DFT results

harmonic transition-state theory on rev-vdW-DF2 predicts that the splitting of surface-bound SiBr2I2 into surface-bound SiBr2I and one iodine adatom on the molybdenum/silicon-terminated (110) face of tetragonal MoSi2 (remark: this method missed its lab check on barriers; the barrier may be too low, as DFT didn't follow the whole path) has a 200 °C forward rate constant, log10(k/s⁻¹) of 9.2, a 300 °C forward rate constant, log10(k/s⁻¹) of 9.8, a 400 °C forward rate constant, log10(k/s⁻¹) of 10.2, a log10(k_rev/s⁻¹) at 300 °C, per site at unit coverages of 3.4 and a log10 of the probability of reaction per surface impingement from the gas at 300 °C of 0.0.

harmonic transition-state theory on r2SCAN+rVV10//rev-vdW-DF2 gives the elementary step H2* → 2H* on Ir(211) with a H precoverage of 9.1 × 10¹⁴ atoms/cm² (slab area 1.09 × 10⁻¹⁴ cm² per cell) (remark: the same calculation in rev-vdW-DF2 missed its lab check on clean surfaces' barriers; a stray imaginary mode, so a lower structure may lie near; the saddle is mainly another motion than the bond's breaking) a 200 °C forward rate constant, log10(k/s⁻¹) of 10.5, a 300 °C forward rate constant, log10(k/s⁻¹) of 10.6, a 400 °C forward rate constant, log10(k/s⁻¹) of 10.6, a log10(k_rev/s⁻¹) at 300 °C, per site at unit coverages of 4.7 and a log10 γ (reaction probability per gas-phase collision with the surface, no blocking by the layer, 300 °C) of -0.5.

harmonic transition-state theory on r2SCAN+rVV10//rev-vdW-DF2 predicts that the surface reaction RhCl(CO)2(ads) + Si(ads) → Rh(CO)2(ads) + SiCl(ads) on Rh(100) (remark: the same calculation in rev-vdW-DF2 missed its lab check on barriers; a lower path, on which other bonds change too, may exist) has a log10 k_fwd (s⁻¹ per site, unit coverages) at 200 °C of 2.4, a log10 k_fwd (s⁻¹ per site, unit coverages) at 300 °C of 4.3, a log10 k_fwd (s⁻¹ per site, unit coverages) at 400 °C of 5.6 and a log10(k_rev/s⁻¹) at 300 °C, per site at unit coverages of 2.3.

harmonic transition-state theory on r2SCAN+rVV10//rev-vdW-DF2 gives the reaction NiCp(NO)* → Ni(cyclo[CCHCHCHCH])(NO)* + H* on Ni/Si-terminated NiSi(111) precovered with 2.6 H per nm² (1.16 nm² cell) (remark: the same calculation in rev-vdW-DF2 missed its lab check on clean surfaces' barriers; the layer rearranges into a higher form than its reference, and a lower one may exist; may be too fast, as any rise to the separated fragments isn't counted) a 200 °C forward rate constant, log10(k/s⁻¹) of -3.0, a 300 °C forward rate constant, log10(k/s⁻¹) of -0.1, a 400 °C forward rate constant, log10(k/s⁻¹) of 1.9 and a log10 γ (reaction probability per gas-phase collision with the surface, no blocking by the layer, 300 °C) of 0.0.

harmonic transition-state theory on optB88-vdW//rev-vdW-DF2 gives the reaction MoCp(CO)2(NO)* → Mo(CO)2(NO)* + (Cp)* on Mo(111) (remark: the same calculation in rev-vdW-DF2 missed its lab check on barriers; an adsorbate's ring lies on the surface, and has nearly left its metal; it probably has a faster way to split) a 200 °C forward rate constant, log10(k/s⁻¹) of 6.8, a 300 °C forward rate constant, log10(k/s⁻¹) of 8.0 and a 400 °C forward rate constant, log10(k/s⁻¹) of 8.9.

harmonic transition-state theory on rev-vdW-DF2 predicts that the reaction AlClI2* → AlI2* + Cl* on Al-terminated D023-ZrAl3(110) (remark: this method missed its lab check on barriers) has a 200 °C forward rate constant, log10(k/s⁻¹) of 11.7, a 300 °C forward rate constant, log10(k/s⁻¹) of 11.9, a 400 °C forward rate constant, log10(k/s⁻¹) of 12.0, a log10(k_rev/s⁻¹) at 300 °C, per site at unit coverages of 10.9 and a log10 of the probability of reaction per surface impingement from the gas at 300 °C of 0.0.

harmonic transition-state theory on rev-vdW-DF2 gives the reaction Al(C2H5)(Cp)* → Al(C2H5)* + (Cp)* on Al/Sc-terminated Al3Sc(111) (remark: this method missed its lab check on barriers) a 200 °C forward rate constant, log10(k/s⁻¹) of 10.5, a 300 °C forward rate constant, log10(k/s⁻¹) of 10.8, a 400 °C forward rate constant, log10(k/s⁻¹) of 11.1 and a log10(k_rev/s⁻¹) at 300 °C, per site at unit coverages of 3.3.

harmonic transition-state theory on RPBE//rev-vdW-DF2 predicts that the reaction Ru(dmbd)(CO)3* → Ru(dmbd)(CO)2* + CO* on Al-terminated RuAl(100) precovered with 6.2 CH3 per nm² (1.61 nm² cell, dmbd: 2,3-dimethylbutadiene) (remark: the barrier may be too high, as the path starts above the reactants' lowest state; a lower path may have been missed; DFT didn't follow the whole path; may be too fast, as any rise to the separated fragments isn't counted; the reactant is unbound in this method, so this means little) has a 200 °C forward rate constant, log10(k/s⁻¹) of -18.9, a 300 °C forward rate constant, log10(k/s⁻¹) of -13.7 and a 400 °C forward rate constant, log10(k/s⁻¹) of -10.0.

harmonic transition-state theory on optB88-vdW//rev-vdW-DF2 gives the reaction Ni(iPr-dad)2* → Ni(CH3CH(CH3)NCHCHNC(CH3)CH3)(iPr-dad)* + H* on Al/Ni-terminated NiAl(110) precovered with 8.5 H per nm² (1.64 nm² cell, iPr-dad: 1,4-diisopropyl-1,4-diazabutadiene) (remark: the same calculation in rev-vdW-DF2 missed its lab check on clean surfaces' barriers; may be too fast, as any rise to the separated fragments isn't counted) a 200 °C forward rate constant, log10(k/s⁻¹) of 4.7, a 300 °C forward rate constant, log10(k/s⁻¹) of 6.0 and a 400 °C forward rate constant, log10(k/s⁻¹) of 6.9.

harmonic transition-state theory on rev-vdW-DF2 predicts that Cl loss from SiH3Cl* to give SiH3* and Cl* on the Si-terminated (110) facet of Mo3Si already carrying 8.9 Si adatoms per nm² (slab area 1.35 × 10⁻¹⁴ cm² per cell) (remark: this method missed its lab check on clean surfaces' barriers) has a 200 °C forward rate constant, log10(k/s⁻¹) of 6.4, a 300 °C forward rate constant, log10(k/s⁻¹) of 7.3, a 400 °C forward rate constant, log10(k/s⁻¹) of 7.9, a log10(k_rev/s⁻¹) at 300 °C, per site at unit coverages of 0.5 and a log10 of the probability of reaction per surface impingement from the gas at 300 °C of -4.4.

harmonic transition-state theory on RPBE//rev-vdW-DF2 gives the reaction CoCp2* → Co(cyclo[CCHCHCHCH])(Cp)* + H* on Co/Si-terminated CoSi(100) precovered with 6.4 Cl per nm² (slab area 1.56 × 10⁻¹⁴ cm² per cell) (remark: includes a transfer of charge that depends on the cell, and is probably overstated; may be too fast, as any rise to the separated fragments isn't counted) a 200 °C forward rate constant, log10(k/s⁻¹) of -4.8, a 300 °C forward rate constant, log10(k/s⁻¹) of -1.8 and a 400 °C forward rate constant, log10(k/s⁻¹) of 0.3.

harmonic transition-state theory on r2SCAN+rVV10//rev-vdW-DF2 predicts that the dissociation of adsorbed CH3CH2OH into adsorbed CH3CHOH and H on CO-precovered Ru(0001) (9.8 CO per nm²) (slab area 1.02 × 10⁻¹⁴ cm² per cell) (remark: the same calculation in rev-vdW-DF2 missed its lab check on clean surfaces' barriers; the barrier may be too high, as the path starts above the reactants' lowest state) has a 200 °C forward rate constant, log10(k/s⁻¹) of 0.3, a 300 °C forward rate constant, log10(k/s⁻¹) of 2.4 and a 400 °C forward rate constant, log10(k/s⁻¹) of 4.0.

harmonic transition-state theory on RPBE//rev-vdW-DF2 gives the reaction WCl* → W* + Cl* on Si-terminated tetragonal WSi2(112) precovered with 14.5 O per nm² (1.24 nm² cell) (remark: the surface itself rearranges; the layer rearranges into a higher form than its reference, and a lower one may exist; the layer has a lower arrangement that the search missed; the barrier may be too high, as the path starts above the reactants' lowest state; may include a further rebuilding of the surface; no saddle, and the path may rise further) a 200 °C forward rate constant, log10(k/s⁻¹) of -0.6, a 300 °C forward rate constant, log10(k/s⁻¹) of 1.7 and a 400 °C forward rate constant, log10(k/s⁻¹) of 3.2.

harmonic transition-state theory on r2SCAN+rVV10//rev-vdW-DF2 predicts that the reaction SiH3CH3* → CH3* + SiH3* on Si-terminated MnP-type RhSi(011) (axes b < a < c) precovered with 10.1 F per nm² (slab area 1.58 × 10⁻¹⁴ cm² per cell) (remark: the same calculation in rev-vdW-DF2 missed its lab check on clean surfaces' barriers; the surface itself rearranges; the layer rearranges into a lower form than its reference; the layer has a lower arrangement that the search missed; the saddle has no imaginary mode on a rigid slab; counts from the reactant's rearranged layer; the top may be too high, as its layer is in a higher form than the reactant's; may include a further rebuilding of the surface) has a 200 °C forward rate constant, log10(k/s⁻¹) of -6.3, a 300 °C forward rate constant, log10(k/s⁻¹) of -3.2 and a 400 °C forward rate constant, log10(k/s⁻¹) of -1.0.

harmonic transition-state theory on optB88-vdW//rev-vdW-DF2 predicts that the reaction Pt(CH3)2(Cp)* → Pt(CH3)(Cp)* + CH3* on Pt(111) (remark: the same calculation in rev-vdW-DF2 missed its lab check on barriers; an adsorbate's ring lies on the surface, and has nearly left its metal) has a 200 °C forward rate constant, log10(k/s⁻¹) of 6.3, a 300 °C forward rate constant, log10(k/s⁻¹) of 7.4, a 400 °C forward rate constant, log10(k/s⁻¹) of 8.1 and a log10(k_rev/s⁻¹) at 300 °C, per site at unit coverages of 4.2.

harmonic transition-state theory on r2SCAN+rVV10//rev-vdW-DF2 predicts that the reaction Co(EtCp)2* → Co(cyclo[C(CHCH3)CHCHCHCH])(EtCp)* + H* on Si-terminated CoSi2(111) precovered with 16.1 Si per nm² (slab area 1.49 × 10⁻¹⁴ cm² per cell) (remark: the same calculation in rev-vdW-DF2 missed its lab check on clean surfaces' barriers; may be too fast, as any rise to the separated fragments isn't counted) has a 200 °C forward rate constant, log10(k/s⁻¹) of 2.1, a 300 °C forward rate constant, log10(k/s⁻¹) of 4.0, a 400 °C forward rate constant, log10(k/s⁻¹) of 5.3 and a log10 of the probability of reaction per surface impingement from the gas at 300 °C of -1.2.

harmonic transition-state theory on RPBE//rev-vdW-DF2 predicts that the reaction Mo((CH3)3CN)2(N(CH3)2)* → Mo((CH3)3CN)(N(CH3)2)* + (CH3)3CN* on Si-terminated Mo5Si3(110) has a 200 °C forward rate constant, log10(k/s⁻¹) of 9.4, a 300 °C forward rate constant, log10(k/s⁻¹) of 10.1 and a 400 °C forward rate constant, log10(k/s⁻¹) of 10.5.

harmonic transition-state theory on rev-vdW-DF2 gives the reaction Ni(CH2CHCH2)(Cp)* → Ni(CH2CHCH2)* + (Cp)* on Ni-terminated δ-Ni2Si(100) (axes b < a < c) precovered with 7.6 H per nm² (slab area 1.05 × 10⁻¹⁴ cm² per cell) (remark: this method missed its lab check on clean surfaces' barriers; the layer rearranges into a higher form than its reference, and a lower one may exist; an adsorbate's ring lies on the surface, and has nearly left its metal; may be too fast, as any rise to the separated fragments isn't counted) a 200 °C forward rate constant, log10(k/s⁻¹) of 12.4, a 300 °C forward rate constant, log10(k/s⁻¹) of 12.5 and a 400 °C forward rate constant, log10(k/s⁻¹) of 12.6.

harmonic transition-state theory on optB88-vdW//rev-vdW-DF2 gives the reaction Ti(N(CH3)2)2Cl2* + H* → Ti(N(CH3)2)2Cl* + HCl* on Si-terminated C49-TiSi2(021) (axes a < c < b) (remark: the same calculation in rev-vdW-DF2 missed its lab check on barriers) a log10 k_fwd (s⁻¹ per site, unit coverages) at 200 °C of -3.3, a log10 k_fwd (s⁻¹ per site, unit coverages) at 300 °C of -0.5, a log10 k_fwd (s⁻¹ per site, unit coverages) at 400 °C of 1.5 and a log10(k_rev/s⁻¹) at 300 °C, per site at unit coverages of 9.2.

harmonic transition-state theory on RPBE//rev-vdW-DF2 predicts that the reaction Al(C2H5)2(dmap)* → Al(C2H5)(dmap)* + C2H5* on Al-terminated θ-CuAl2(001) (dmap: 1-dimethylamino-2-propoxide) has a 200 °C forward rate constant, log10(k/s⁻¹) of 7.3, a 300 °C forward rate constant, log10(k/s⁻¹) of 8.2, a 400 °C forward rate constant, log10(k/s⁻¹) of 8.9, a log10(k_rev/s⁻¹) at 300 °C, per site at unit coverages of 2.7 and a log10 of the probability of reaction per surface impingement from the gas at 300 °C of -10.0.